Calculated properties

According to DFT (r2SCAN), an O atom (bonded to 1 In and 2 Ga; 3.90 Å from the defect) at an O vacancy (charge +2; the missing O was bonded to 1 In, 2 Ga and 1 Zn; nearest metals In at 2.3 Å, Zn at 2.3 Å, Ga at 2.4 Å, Ga at 2.7 Å and Ga at 2.9 Å) in InGaZnO4 (amorphous) (remark: not checked against measurements; a learned potential made the glass; includes a lasting rearrangement of the glass; without the cell's charged background, about 0.2 eV higher per unit of positive charge; with the core hole its sign may differ) has an O 1s binding energy shift in the initial-state approximation, relative to the O mean in the pristine film of 0.21 eV and a change in the atom's initial-state O 1s binding energy on introducing the defect of -0.22 eV.

According to r²SCAN + transition-state theory with r²SCAN vibrations, orthorhombic titanium monosilicide (TiSi) (Pnma, no. 62) (off-stoichiometric, +0.2 at.% Si) (remark: this method missed its lab check on diffusion in compounds; leaves out a mechanism that could be faster; a lower path may exist) has an E_a(D_f.u., ∥ b, 300 °C) for net transport of whole formula units, non-tracer of 3.52 eV, a log10[D_f.u. (cm² s⁻¹)] for net mass transport, not tracer diffusion, at 100 °C, ∥ b of -50.6, a log10[D_f.u. (cm² s⁻¹)] for net mass transport, not tracer diffusion, at 300 °C, ∥ b of -34.0, a log10[D_f.u. (cm² s⁻¹)] for net mass transport, not tracer diffusion, at 400 °C, ∥ b of -29.4, a pre-exponential factor of the net-transport (non-tracer) diffusion coefficient of whole formula units along the b axis of 0.0008 cm²/s and a diffusional activation volume, net transport of stoichiometric formula units rather than tracer, b direction of 1.20 atomic volumes.

According to RPBE//rev-vdW-DF2, *AlFI2 → *AlFI + *I on the Al/Rh-terminated RhAl(110) facet (remark: a bond is so stretched that an adsorbate may be little more than its pieces) has a reaction barrier measured from the adsorbed reactant of 0.14 eV.

At the BEEF-vdW on rescaled rev-vdW-DF2 geometries level, Cl in place of one W atom 4.4 Å below the W(110) surface (remark: the same calculation in rev-vdW-DF2 missed its lab check on pure metals) shows an incorporation energy of Cl in place of W (Cl supplied by gaseous HCl minus ½ H2, displaced atom going to crystalline W) of 5.26 eV.

At the PBEsol ΔSCF on r²SCAN+rVV10 geometries level, a C atom (bonded to 3 C and Pt) of intact adsorbed Pt(MeCp)Me3 on bare Ru(0001) surface (surface coverage 0.99 nm⁻²) (remark: not checked against measurements; partly dissociated, with a bond stretched by over 18%; at best metastable, as a reacted form is lower) shows a core-level C 1s binding-energy shift (relative to C bonded to 3 C and Pt in gaseous Pt(MeCp)Me3, after adding the adsorbate-free surface's work function) of -0.91 eV.

According to DFT (r2SCAN), a Na substitutional on C (NaC) in 3C-carborundum (F-43m, no. 216) (charge state +3, Na relaxed off-center) has an off-center displacement of Na of 1.00 Å.

At the harmonic transition-state theory on RPBE//rev-vdW-DF2 level, the loss of one H atom from adsorbed Si2H6 to the Mo(110) surface, leaving SiH3SiH2* and H*, at a chlorine precoverage of 8.9 atoms per nm² (surface cell area 1.12 nm²) (remark: the layer rearranges into a higher form than its reference, and a lower one may exist; an adsorbed state may be short-lived; the barrier may be far too high, as the top wasn't joined to the reactant; getting through the layer probably has a higher barrier; no saddle, as the path falls straight to the products) shows a log10 k_b (s⁻¹ per site, unit coverages) at 300 °C of 6.8.

At the r²SCAN+rVV10 level, the 180° domain wall on the (11-20) plane in wurtzite GaN (armchair polarity-inversion boundary at -3% biaxial strain across the c axis) (remark: not checked against measurements; small changes of the gap are unreliable) shows a computed band gap E_g (of a single domain, on the supercell's k-mesh) of 2.44 eV, a computed band gap E_g (with the walls, on the supercell's k-mesh) of 2.55 eV, a VBM energy measured from the VBM of a single domain of -0.03 eV and a CBM relative to the single-domain CBM of 0.08 eV.

At the ωB97M-V//PBE0-D3(BJ) level, the gas-phase reaction Ta(NtBu)Br3 → Ta(NtBu)Br2 + Br shows an enthalpy of bond dissociation at 298 K of 394.5 kJ/mol, a Gibbs free energy change of the reaction at 298 K and 1 bar of 350 kJ/mol, a Gibbs free energy change of the reaction at 500 K and 1 bar of 318 kJ/mol and a Gibbs free energy change of the reaction at 700 K and 1 bar of 287 kJ/mol.

At the BEEF-vdW on rev-vdW-DF2 geometries level, an ordered monolayer of the sulfonic acid C12H26O3S (R-SO3H → RSO3* + ½ H2, R = dodecyl) on bare Cu(111) (4.55 molecules per nm², 1 per cell) (remark: this kind of calculation missed its lab check; such changes were mostly too negative) shows a WF shift vs. uncoated substrate of -1.26 eV.

According to transition-state theory on RPBE//r²SCAN+rVV10, the reaction (O)2AlMe* + H2O → (O)2Al(OH)* + CH4 (co-reactant's ligand exchange; following O-H* + AlMe3 → O-AlMe2* + CH4 and then O-H* + O-AlMe2* → (O)2AlMe* + CH4; the grafted Al is bonded to one Al, two O and one OH of the surface) on α-phase Al2O3(0001) surface after hydroxylation, with an areal density of bridging OH of 15.3 nm⁻² (1.37 nm² surface cell) (remark: r2SCAN+rVV10 missed its lab check on barriers; a higher saddle may lie on the way) has a log10 k_ads→TS (k in s⁻¹) at 300 °C of -0.8 and a log10 k_ads→TS (k in s⁻¹) at 400 °C of 1.1.

According to r²SCAN-D4//ωB97X-D3(BJ), gaseous GeF3Cl (name: chlorotrifluorogermane) (remark: this method's mean absolute error is over its lab check's limit) has a VIE of 13.07 eV.